Calculated properties

In1 Te1 Tl1 (P-3m1), wavelength: 633, thickness: 10 | DFT (PBEsol) | smallest eigenvalue of the plasma frequency tensor: 3.32 eV | reflectivity R(λ = 633 nm): 65 % | plasmonic figure of merit −ε′/ε″ at 633 nm: 0.00 | lightness L*: 86 | a* (redness/greenness): -1 | CIELAB yellow-blue coordinate b*: 2
Ca5 O2 Sb2 (P4/mmm) | G0W0 with spin-orbit coupling | theoretical bandgap energy: 1.9 eV
actinium(III) chloride (P63/m) | r²SCANh | theoretical bandgap energy: 6.4 eV
Be1 Si1 Th1 (I41md) | DFT (PBEsol) | formation energy: -0.6 eV per atom
Ba1 Te2 Y1 (R-3m) | r²SCAN+rVV10, for the best-conducting or the mean polarisation | lowest plasmon resonance energy (max-conductivity or avg. polarization): 1.56 eV
Cs2HgF4 (I4/mmm) | G₀W₀@r²SCAN (with r²SCAN's spin-orbit coupling added) | theoretical spin-orbit-corrected G0W0 minimum direct gap: 6.39 eV | theoretical difference between the direct and fundamental band gaps (G0W0+SOC): 1.67 eV
Li1 O6 Sb1 Te1 (R3) | DFT (r2SCAN) | electron DOS mass: 0.53 mₑ | smallest principal value of the conduction-band effective mass tensor: 0.42 mₑ | electron effective mass in the heaviest direction: 0.62 mₑ | CB to CB+1 separation ΔE at the CBM k-point: 5.00 eV | valence-band DOS effective mass: 10.74 mₑ | minimum eigenvalue of the hole effective-mass tensor: 2.97 mₑ
Ac1 Na1 O2 (R-3m) | DFT (r2SCAN) | static dielectric constant κ: 22
La1 Os2 P1 Si1 (I4mm) | optB86b-vdW | volume: 17 A^3/atom
CaGeN2 (Pna21) | DFT (r2SCAN) | CBM effective mass: 0.35 mₑ
Hf2 Pd1 Sb3 (P-4m2) | DFT (r2SCAN) | volume: 22 A^3/atom
Ti4Mo3Zn (P4/mmm) | DFT (r2SCAN) | mass density: 7.20 g/cm^3 | energy of cohesion: 4.74 eV per atom | DOS at E_F: 1.326 per eV per atom
Mg2 Rh1 Si1 (F-43m) | r²SCAN, for the best-conducting or the mean polarisation (remark: above a zero of ε1 at 1.56 eV that is too damped to count) | lowest plasmon resonance energy (max-conductivity or avg. polarization): 16.65 eV
Hg1 Na2 S2 (P21/c) | r²SCAN+rVV10 | formation energy: -0.9 eV per atom
B2 U1 W1 (Pnma) | DFT (r2SCAN) | formation energy: -0.3 eV per atom
cesium metaniobate (C2/m) | hybrid DFT (HSE06) | theoretical E_g (direct): 4.41 eV